Simulation summary

HSE06 predicts that HfNi6Ge [P-6m2] has an enthalpy of formation of -0.3 eV atom⁻¹. r²SCAN predicts that In3GaN4 [I-42m, #121] (ε_biax = +1% in the (001) plane) has a volume per atom of 15 Å³ per atom.